DFT results

cubic potassium hexabromoselenate (K2SeBr6) (Fm-3m, No. 225), (001)-plane biaxial strain: +2.25%; GGA-PBEsol (remark: doubtful); directionally averaged hole effective mass (harmonic mean): 0.955 mₑ
trigonal GeTi3O8 (P312, No. 149); LDA (remark: doubtful); directionally averaged hole effective mass (harmonic mean): 1.675 mₑ